First-principles data

r2SCAN+rVV10 run on RbF·2H2O in No. 40 finished: density ρ = 2.67 g/cc, cohesive energy = 3.62 eV atom⁻¹
DFT-r2SCAN run on Th2BC2 in No. 139, spin-unpolarized finished: density ρ = 10.34 g/cc, cohesive energy = 7.11 eV atom⁻¹, DOS at the Fermi level = 0.401 per eV per atom
r2SCAN+rVV10 run on CoCrMoO6 in No. 102 finished: density ρ = 5.72 g/cc, ΔE vs. competing phases = 26 meV atom⁻¹, cohesive energy = 5.52 eV atom⁻¹
DFT-PBE run on Cs2FeAlO4 in No. 31 finished: density ρ = 4.64 g/cc, ΔE vs. competing phases = 59 meV atom⁻¹, cohesive energy = 4.71 eV atom⁻¹
r2SCAN+rVV10 run on RbReCl4 in No. 63 finished: density ρ = 4.45 g/cc, ΔE vs. competing phases = 46 meV atom⁻¹, cohesive energy = 3.76 eV atom⁻¹
r2SCAN+U run on BeMnF4 in No. 63 finished: density ρ = 3.62 g/cc, ΔE vs. competing phases = 30 meV atom⁻¹
r2SCAN+rVV10 run on PuO2(OH)2 in No. 7 finished: density ρ = 6.15 g/cc, ΔE vs. competing phases = 63 meV atom⁻¹, cohesive energy = 4.78 eV atom⁻¹
DFT-r2SCAN run on CrCoBe4 in No. 216 finished: density ρ = 4.64 g/cc, cohesive energy = 4.11 eV atom⁻¹, DOS at the Fermi level = 0.23 per eV per atom
r2SCAN+U run on NiMnO3 in No. 161 finished: density ρ = 5.72 g/cc, ΔE vs. competing phases = 72 meV atom⁻¹
DFT-r2SCAN run on Ag3Rh4O8 in No. 166 finished: density ρ = 7.06 g/cc, ΔE vs. competing phases = 53 meV atom⁻¹, cohesive energy = 4.25 eV atom⁻¹, DOS at the Fermi level = 0.05 per eV per atom
DFT-r2SCAN run on TaNb2Os4Ir in Amm2 finished: density ρ = 17.61 g/cc, cohesive energy = 7.85 eV atom⁻¹, DOS at the Fermi level = 0.379 per eV per atom
DFT-r2SCAN run on CaLaAlO4 in I4mm finished: density ρ = 5.30 g/cc, ΔE vs. competing phases = 29 meV atom⁻¹, cohesive energy = 6.47 eV atom⁻¹
r2SCAN+U+rVV10 run on Cs2CoMoCl6 in No. 13 finished: density ρ = 3.76 g/cc, ΔE vs. competing phases = 86 meV atom⁻¹
DFT-r2SCAN run on Na2PdCl6 in R-3 finished: density ρ = 2.79 g/cc, ΔE vs. competing phases = 8 meV atom⁻¹, cohesive energy = 2.82 eV atom⁻¹
DFT-r2SCAN run on CaAu2Be2 in No. 139 finished: density ρ = 8.87 g/cc, ΔE vs. competing phases = 131 meV atom⁻¹, cohesive energy = 3.64 eV atom⁻¹, DOS at the Fermi level = 0.37 per eV per atom
r2SCAN+rVV10 run on GdOsC2 in No. 38 finished: density ρ = 11.05 g/cc, ΔE vs. competing phases = 178 meV atom⁻¹, cohesive energy = 7.20 eV atom⁻¹, DOS at the Fermi level = 0.46 per eV per atom
DFT-r2SCAN run on LuMn2P2 in No. 139 finished: density ρ = 8.15 g/cc, ΔE vs. competing phases = 163 meV atom⁻¹, cohesive energy = 4.40 eV atom⁻¹, DOS at the Fermi level = 0.39 per eV per atom
DFT-PBE run on YBiSe3 in No. 10 finished: density ρ = 5.58 g/cc, ΔE vs. competing phases = 37 meV atom⁻¹, cohesive energy = 4.03 eV atom⁻¹
r2SCAN+rVV10 run on Ra2SrCl6 in No. 71 finished: density ρ = 4.27 g/cc, cohesive energy = 4.39 eV atom⁻¹
r2SCAN+D4 run on TaTeBr3 in No. 13 finished: density ρ = 5.93 g/cc, ΔE vs. competing phases = 16 meV atom⁻¹
r2SCAN+rVV10 run on half-Heusler yttrium platinum antimonide finished: density ρ = 9.55 g/cc, ΔE vs. competing phases = -163 meV atom⁻¹, cohesive energy = 5.76 eV atom⁻¹
r2SCAN+rVV10 run on Ba3PCl3 in No. 221 finished: density ρ = 3.55 g/cc, ΔE vs. competing phases = 62 meV atom⁻¹, cohesive energy = 4.40 eV atom⁻¹
r2SCAN+U run on Y2MnRuO7 in No. 74 finished: density ρ = 5.84 g/cc, ΔE vs. competing phases = -7 meV atom⁻¹, DOS at the Fermi level = 0.08 per eV per atom
DFT-r2SCAN run on SrFe2O4 in No. 36 finished: density ρ = 4.45 g/cc, ΔE vs. competing phases = -26 meV atom⁻¹, cohesive energy = 5.38 eV atom⁻¹